DFT results

Calculations on MgHf2Au3 (P4/mmm) (at 2.5 GPa) with HSE yield a calculated bandgap energy of 0.00 eV.
With MACE-MPA-0+D3(BJ) (machine-learned potential), we obtain for AlLuK2O4 (P2/m) a frequency of the lowest Γ-point optical mode (negative values denote imaginary frequencies) of 50.13 cm-1.
With HSE03, we obtain for Au2Ag8InSb (C2/m) a cell volume per atom of 18.6 Å3/atom.
With GGA-PBEsol, we obtain for Sc2Sr3O7 (I4/mmm) (keeping the Ba3Sc2O7 lattice) an electronic density of states near the Fermi level (within about 0.4 eV) of 0.956 states/eV per atom.
Calculations on AlCuPtTi (F-43m) with MS-B86bl yield an E_f of -0.79 eV atom⁻¹.
Calculations on AlTa2C (R3m) (keeping the Ta2InC lattice) with HSE yield an electronic density of states near the Fermi level (within about 0.2 eV) of 0.316 states/eV per atom and an average electron speed at the Fermi level of 6.241 10⁵ m/s.
Calculations on IrRh2Mg3 (Cmmm) with AM05 yield an electronic density of states near the Fermi level (within about 0.2 eV) of 0.782 states/eV per atom.
Calculations on NiAsTe (Pmn2_1) with HSE yield an E_f of -0.23 eV atom⁻¹.
With PET-MAD-S 1.6 (machine-learned potential), we obtain for Pb2Pd (I4/mcm) an E_f of -0.23 eV atom⁻¹.
With LAK, we obtain for Ga2BAlN3As (Pm) (remark: doubtful: it includes the strain energy of another functional's geometry) an E_f of -0.62 eV atom⁻¹.
Calculations on Sc2SbAsO6 (R3m) (biaxial ε_∥ = +1.6%, (10-10) plane) with HSE yield a calculated bandgap energy of 5.13 eV.
Calculations on ordered Hf1.5Ti0.5Ge (Fmm2) with HSE yield a K_0 of 141 GPa.
With r²SCAN, we obtain for GaMg3N (Pm-3m) (remark: without LO-TO splitting) an ω_max(Γ) of 513 cm-1.
Calculations on WSSe (P-6m2) (applied [1-100]–[0001] shear of +2.4%) with rVV10 yield an E_strain of 0.515 meV atom⁻¹ and a shear stress of 0.336 GPa.
With SG4, we obtain for CsInS2 (I-4m2) a K_0 of 33 GPa.
Calculations on AlZrSe (P4/nmm) with HISS yield a calculated bandgap energy of 0.00 eV.
Calculations on Au2CoSc3 (P4/mmm) with GGA-PBEsol yield an E_f of -0.66 eV atom⁻¹.
Calculations on CdRhHf4 (P4/mmm) with HSE yield a cell volume per atom of 20.4 Å3/atom.
Calculations on ZrHf3CN3 (Immm) with GGA-PBEsol yield a frequency of the lowest Γ-point optical mode (negative values denote imaginary frequencies) of 136.8 cm-1, a total EPC strength λ of 0.483 and an electronic MFP λ_e (T = 300 K) of 8.561 nm.
With r²SCAN, we obtain for Ga4CdSb4Te (R3m) a theoretical density of 5.568 g/cc, a mean nearest-neighbour (NN) spacing of 2.673 Å, a lattice parameter a of 4.376 Å, a cell parameter along the c axis of 54.28 Å and a mean bond length between the Te site and its 4 nearest neighbours of 2.775 Å.
With vdW-DF3-opt1, we obtain for C2F4 (P2_1/c) a cell volume per atom of 12.0 Å3/atom.
With GGA-PBEsol, we obtain for Ni2Fe3MnGe2 (Fmmm) a cell volume per atom of 11.5 Å3/atom.
With r2SCAN+D3(BJ), we obtain for Sr2KTl3O4 (Cm) an isotropic aggregate V_S of 1.577 km s⁻¹ and a Debye characteristic temperature from elastic data of 191.1 K.
With PET-MAD-S 1.6 (machine-learned potential), we obtain for NbNiPt (C2/c) (+4.5% biaxial strain in the (001) plane, other dimensions held) a frequency of the lowest Γ-point optical mode (negative values denote imaginary frequencies) of 73.72 cm-1.